Calculated properties

1. hydroxylated α-quartz SiO2(10-10) with 7.6 vicinal silanol groups per nm², C atom (bonded to 3 H and Al; C-Al 1.96 Å) of intact adsorbed AlMe2Cl, adsorbed at a surface density of 0.76 × 10¹⁴ per cm²: PBEsol ΔSCF on r²SCAN+rVV10 geometries (remark: its lab check passed, but had no case like this) binding energy E_b of the carbon 1s level with respect to the vacuum level of the surface without adsorbates (calibrated to one measured line) 289.00 eV
2. fluorine-terminated m-HfO2(001) with a bridging F density of 7.6 nm⁻², C atom (bonded to 3 H and N; one of 6 alike) of intact adsorbed HfCp(NMe2)3, adsorbed at a surface density of 0.95 × 10¹⁴ per cm²: PBEsol ΔSCF on r²SCAN+rVV10 geometries (remark: its lab check passed, but had no case like this; one of several forms of this termination; the surface is metastable, as it has a lower form) binding energy E_b of the carbon 1s level with respect to the vacuum level of the surface without adsorbates (calibrated to one measured line) 290.67 eV
3. hydroxylated α-Al2O3(0001) surface with 15.3 bridging OH groups per nm², C atom (in a molecule with no bond to the surface; bonded to 3 H and N; one of 4 alike) of intact adsorbed Mo(NtBu)2(NMe2)2, adsorbed at a surface density of 0.73 × 10¹⁴ per cm²: r²SCAN ΔSCF on r²SCAN+rVV10 geometries (remark: its lab check passed, but had no case like this) binding energy E_b of the carbon 1s level with respect to the vacuum level of the surface without adsorbates (calibrated to one measured line) 289.89 eV